{"formula": "indium gallium aluminum nitride InGa2Al3N6", "sg": "Cm, No. 8", "case": "at 4 gigapascals", "xc": "r2SCAN", "remark": "doubtful", "hole eff. mass (directional harmonic avg.) [mₑ]": 0.784}